First-principles data

MoCl on Mo(111) by rev-vdW-DF2 => net Bader charge on the adsorbate -0.46 e, work function change on adsorption (one adsorbate per 1.2 nm²) 0.22 eV, highest harmonic wavenumber of the adsorbate 291 cm-1
cyclo[C(CH2CH3)CH2CH2CHCH] adsorbed on Ru(10-15) by rev-vdW-DF2 => net Bader charge on the adsorbate -0.26 e, work function change on adsorption (one adsorbate per 1.35 nm²) -0.67 eV, highest harmonic wavenumber of the adsorbate 3072 cm-1